First-principles data

When orthorhombic BeZn2O3 in Imm2 is calculated with TASK, the calculated Eg^dir − Eg (TASK) is 0.00 eV. When Au9Si2O8(NO3) in P1 is calculated with r2SCAN meta-GGA, the mass per unit volume is 9.63 g/cc, the decomposition energy ΔEd (compound minus competing phases) is 242 meV/atom and the energy of cohesion is 3.93 eV per atom. We ran r2SCAN+U+rVV10 on MnCr2O4 in Fd-3m and found that its net spin moment is 0.14 μB/atom. Measurements on it find a saturation moment per atom of 0.171 μB (spinel, net moment below Curie temperature, conical spiral structure). We ran r2SCAN+rVV10 on orthorhombic AuCuNa in Imma and found that its net spin moment is 0.00 μB/atom. We ran a hydrogen-like model (on r2SCAN+rVV10's band mass) on beryllium in an interstitial position (Be_i) in trigonal GeSb4Te7 (remark: a hydrogen-like estimate) and found that its donor depth below Ec is 0.00 eV and its depth of the defect's deepest level from the nearer band edge is 0.00 eV. We ran r2SCAN meta-GGA on trirutile MgSb2O6 (gap: HSE06, wavelength: 589, thickness: 500) and found that its calculated Kane energy parameter of the lowest vertical band-to-band transition is 0.00 eV. We ran DFT (PBEsol) on the (112) surface plane of orthorhombic Sn6PdSr2 in Cmce and found that its surface energy γ is 0.71 J m-2. We ran HSE06 hybrid DFT on monoclinic GaCuOS in P2_1/c (element: Ag) and found that its average binding energy of interstitial Ag is -0.37 eV, its volumetric swelling on silver uptake is 25.6 % and its calculated band gap after filling with silver is 0.83 eV. We ran RPBE on HfMoSi in Pnma and found that its energy of oxygen adsorption with the revised Perdew–Burke–Ernzerhof (RPBE) functional is -2.47 eV, its energy of carbon adsorption with the revised Perdew–Burke–Ernzerhof (RPBE) functional is 1.03 eV and its difference in energy of adsorption (C minus O) at the GGA-RPBE level is 3.49 eV. We ran r2SCAN+rVV10 on orthorhombic RhTaTe4 in Pmn2_1 and found that its net spin moment is 0.00 μB/atom. We ran r2SCAN meta-GGA on cubic CaSrBaSeO6 in F-43m and found that its volume per atom is 13.3 Å3/atom. When the (100) surface plane of tetragonal NbSe4 in P4/mcc is calculated with r2SCAN meta-GGA, the E_vac − EF is 5.43 eV.